Calculated properties

- monoclinic Ag₂Zn₄Al₃ (C2/m, monoclinic): r²SCAN plasma frequency 6.61 eV, rms Fermi velocity 9.71 ×10⁵ m/s, resistivity times mean free path 11.7 ×10⁻¹⁶ Ω m², lowest plasma frequency 6.09 eV, highest plasma frequency 7.30 eV, resistivity times mean free path along best axis 10.0 ×10⁻¹⁶ Ω m²
- Ba4OS3 (Pmm2): r2SCAN+rVV10 electron density of states mass 0.55 m_e, effective density of conduction states at 300 K 1e+19 per cm³, distance to the next conduction band 1.11 eV, hole mass 1.2 m_e, hole density of states mass 2.7 m_e, effective density of valence states at 300 K 1.1e+20 per cm³
- antifluorite K₂Se: r2SCAN+rVV10 gap slope with pressure 116 meV/GPa, calculated gap slope with log volume -2.16 eV, calculated least direct gap slope with log volume -3.03 eV, hydrostatic bulk modulus 18.6 GPa
- monoclinic Cs₂NpSe₃ (C2/m, monoclinic): r2SCAN+rVV10 energy above hull 0.0 meV/atom, cohesive energy 4.02 eV/atom, density 5.69 g/cm³, formation energy with spin-orbit coupling -1.588 eV/atom